{"formula": "bixbyite indium sesquioxide", "case": "N in an interstitial position (N_i), charge 0, spin 1/2, about C1 symmetry, nucleus: In with 5 O at 2.12 to 2.24 Å and 1 N at 2.16 Å, 2.16 Å from the atom with the most spin", "xc": "PBEsol on HSE06 geometries", "e²Qq/h of ¹¹⁵In [MHz]": -189, "atomic spin population (Voronoi partitioning) [electrons]": 0.007}
{"formula": "InGaZnO4", "sg": "P2/m", "case": "Tc on Ga's site, Ga and Zn ordered in rows, charge +3, spin 1/2, about Cs symmetry, nucleus: In with 6 O at 2.11 to 2.37 Å, 3.7 Å from the atom with the most spin, mean of 2 alike", "xc": "r2SCAN on HSE06 geometries", "remark": "the sign means little, as η is near 1", "e²Qq/h of ¹¹⁵In [MHz]": 178}